transition-state theory on ωB97M-V//PBE0-D3(BJ) predicts that the gas-phase reaction Zr(NMe2)4 + NH3 → Zr(NH2)(NMe2)3 + HNMe2 (remark: not checked against measurements; the barrier from the reactants' complex may be much higher) has a log10 k_eff (s⁻¹) per molecule at 100 Pa co-reactant pressure and 200 °C of 0.3, a log10 k_eff (s⁻¹) per molecule at 100 Pa co-reactant pressure and 300 °C of 0.6 and a log10 k_eff (s⁻¹) per molecule at 100 Pa co-reactant pressure and 400 °C of 0.9.
optB88-vdW//rev-vdW-DF2 gives the elementary step CHCHCC* → CCHCC* + H* on the Si-terminated (011) surface of PtSi (axes b < a < c) (remark: not checked against measurements) an energy of reaction with all species adsorbed separately of 0.75 eV.